{"formula": "Sn2Ba3", "sg": "P4_32_12, no. 96", "xc": "WC", "calculated E_gap [eV]": 0.45}
{"formula": "PtV11", "sg": "Immm, no. 71", "xc": "HSE", "calculated E_gap [eV]": 0.00}
{"formula": "MgIrGe", "sg": "P4/nmm", "case": "(100) surface, 12.2 Å film", "xc": "BLYP", "calculated E_gap [eV]": 0.00}
{"formula": "Sc6AsS5", "sg": "C2/m", "case": "(010) surface, 11.0 Å film", "xc": "HSE", "calculated E_gap [eV]": 0.00}
{"formula": "AuIn8", "sg": "I4/mmm", "xc": "HSE", "calculated E_gap [eV]": 0.00}
{"formula": "LaTaO4", "sg": "I41/a", "xc": "HSE", "calculated E_gap [eV]": 6.23}
{"formula": "CuPbSrO3", "sg": "C2/c, no. 15", "xc": "revTPSS", "remark": "doubtful: the cells may be in different spin or electronic states, so their differences needn't come from the stated change", "calculated E_gap [eV]": 0.00}
{"formula": "Au2AgZn", "case": "(110) film, about 10 Å thick, with Cu for the outermost Ag", "xc": "HSE", "calculated E_gap [eV]": 0.00}
{"formula": "YOs2Si2", "sg": "I4/mmm", "case": "(100) surface, 6.2 Å film", "xc": "HSE", "calculated E_gap [eV]": 0.00}
{"formula": "Y2CuGa", "sg": "Fm-3m", "case": "(110) surface, 12.3 Å film", "xc": "HSE", "calculated E_gap [eV]": 0.00}
{"formula": "Bi2MgCaCs2", "sg": "P-4m2, no. 115", "xc": "HSE", "calculated E_gap [eV]": 1.15}
{"formula": "SnVS4 (001)", "sg": "P2_1/c, no. 14", "case": "12.4 Å slab", "xc": "HSE", "calculated E_gap [eV]": 0.00}